formula  space group  functional  result
C3 Cu1 Nb4 Sb1  P3m1  r2SCAN  magnetic moment per atom 0.00 μ_B/atom
Al2 Ir1  I4/mmm  r2SCAN  mass density 9.63 g/cm³; E_hull (compound itself excluded from the hull) 121 meV atom⁻¹; atomisation energy per atom 5.53 eV per atom; DOS(EF) 0.29 per eV per atom